transition-state theory on PBEsol with r2SCAN+rVV10's prefactor gives a lone Au ad-atom on Mg(0001) (remark: the same calculation in r2SCAN+rVV10 missed its lab check on barriers; only a scale, as the barrier is under 3 kT) a hopping rate per path in the easiest direction at 25 °C of 6.5e+11 s⁻¹, a hopping rate per path in the easiest direction at 100 °C of 7.6e+11 s⁻¹, a hopping rate per path in the easiest direction at 250 °C of 9.2e+11 s⁻¹ and a hopping rate per path in the easiest direction at 400 °C of 1e+12 s⁻¹.
LAK ΔSCF on r2SCAN geometries predicts that the O atom (of those within 4 Å) whose 1s level changes most at an O vacancy holding one H (charge +1) in amorphous ternary oxide containing indium and zinc in a mole ratio of 1 to 5 (remark: not checked against measurements; a learned potential made the glass; without the cell's charged background, about 0.2 eV higher per unit of positive charge; some sites include a lasting rearrangement of the glass) has a mean shift in O 1s core-electron binding energy (ΔCEBE) across 19 sites, measured from the oxygen average in the defect-free film of 0.09 eV, an O 1s BE shift vs. the defect-free film's O mean (lowest of 19 sites) of -0.84 eV, an O 1s core-level binding energy shift relative to the O average in the defect-free film (maximum over 19 sites) of 0.63 eV, an O 1s core-level binding energy shift relative to the O average in the defect-free film, averaged over the 4 sites bonded to 2 In and 2 Zn of 0.08 eV, an O 1s core-level binding energy shift relative to the O average in the defect-free film, averaged over the 5 sites bonded to 1 In and 3 Zn of 0.10 eV and a ΔE_B(O 1s) relative to the O average in the defect-free film (mean of the 5 sites coordinated to 4 Zn) of 0.31 eV.